{"compound": "bare TiN(100) versus methylated amorphous SiO2 (a model of SiOCH), with 2.8 Si-CH3 and 1.4 OH per nm²", "system": "initial uptake of TiCl4 with no inhibitor, 10 Pa precursor partial pressure", "method": "transition-state theory on rev-vdW-DF2//r²SCAN+rVV10 (no better than guessing on published processes)", "remark": "this method missed its lab check on sticking probabilities; first steps on ideal surfaces, not a film's selectivity; one patch of a glass that a learned potential made; the slab may have a lower form; this approach missed its lab check on selectivity; uptake on TiN(100) may be too high", "log10 of the uptake rate on TiN(100) over that on SiOCH at 150 °C": 4.5, "log10 of the uptake rate on TiN(100) over that on SiOCH at 250 °C": 4.5, "log10 of the uptake rate on TiN(100) over that on SiOCH at 350 °C": 4.4}